DFT (PBEsol) predicts that a neutral vacancy on the B sublattice ($\mathrm{V_{B}}$) (site 3 of 3) in B5 H3 O11 Sr2 (C2, no. 5) (42-atom cell) has a total spin moment m$_{s}$ of the cell of 1 μ_B and a largest on-site spin moment of 0.509 μ_B.
r2SCAN+D3(BJ) predicts that Hf1 Ir1 W3 Zr1 (R3m, no. 160) has an average DOS within approximately ±0.4 eV of the Fermi level of 0.724 states/eV per atom.
MACE-MPA-0 (machine-learned potential) gives Bi2 Cs2 K2 Li1 Rb1 (R3m, no. 160) an average volume per atom of 43.8 A^3/atom.
DFT (r2SCAN) predicts that a neutral Zn-on-Si antisite (site 3 of 3) in Ca2Pt3ZnSi4 (P-4m2) (40-atom cell) has an average outward displacement of the defect's nearest neighbors of 0.126 Å and a largest displacement of a host atom of 0.188 Å.